Calculated properties

1. Sr13Al6Ge8O [C2/m]: DFT-r2SCAN volume 29 Å³/atom
2. Pd6Pt2Au3 [P-1]: DFT-r2SCAN volume 16 Å³/atom